Calculated properties

1. tetragonal LiHg2InTe4 (lithium mercury indium telluride) [I-4, no. 82]: r2SCAN bulk elastic modulus 32 GPa